Q: What does HSE06 on r²SCAN geometries give for an O atom (bonded to 2 In and 1 Ga; 2.69 Å from the defect) at an O vacancy (charge 0; the missing O was bonded to 1 In and 2 Ga; nearest metals Ga at 1.5 Å, In at 1.7 Å, Ga at 2.5 Å, Zn at 3.3 Å and In at 3.4 Å) in InGaZnO₄ in a low-density amorphous state at 5.53 g/cm³ (remark: such values missed their lab check; a learned potential made the glass)?
A: The ¹⁷O quadrupolar coupling constant C_Q is 5.30 MHz.